DFT results

Crystal; Case; Functional; Remark; Result
polar o-phase (Pca21) ZrO₂ (100) film with 4 layers of metal ions and vacuum on both sides; polar along c, each face carrying 2 × 2 F in place of 2 O per 26 Å²; r2SCAN+rVV10; not checked against measurements; "surface energy σ (mean of both faces, relative to the crystal and free HF and H2O at 0 K) -1.10 J/m^2; ΔE vs. bulk m-phase (P21/c) and free HF and H₂O at 0 K -406.7 meV per cation; energy of the uncleaved crystal above the bulk monoclinic phase (space group P21/c) 34.8 meV per cation; ΔE_rxn per O exchanged for 2 F (clean-slab reference, HF consumed, H₂O formed, negative if favored) -2.599 eV; unsigned vacuum potential jump ΔV_vac between opposite faces 0.00 eV; ionization energy shift with respect to the bare film (referenced to the bulk band edge, average of both faces) 1.51 eV"
m-Hf₀.₅Zr₀.₅O₂ (111) slab in vacuum (P21/c, 5 cation layers); Hf/Zr in alternate layers, double-sided adsorption, 1 NH₃ per side, cell area 49 Å²; r2SCAN on r2SCAN+rVV10 geometries; not checked against measurements; "surface energy σ (mean of both faces, relative to the crystal and free NH3 at 0 K) 0.94 J/m^2; ΔE vs. bulk m-phase (P21/c) and free NH₃ at 0 K 286.5 meV per cation; binding energy per adsorbed NH₃ relative to the pristine film (negative for favorable binding) -1.448 eV"
m-HfO₂ (010) slab in vacuum (P21/c, 6 cation layers); -1.5% in-plane biaxial strain, unpassivated; r2SCAN+rVV10; not checked against measurements; "surface energy σ (mean of both faces, relative to the equally strained crystal) 1.79 J/m^2; E − E_bulk(monoclinic P21/c, unstrained) 488.2 meV per cation; E_rel of the parent bulk at equal strain (ref. unstrained bulk m-phase, P21/c) 12.9 meV per cation; unsigned vacuum potential jump ΔV_vac between opposite faces 0.00 eV"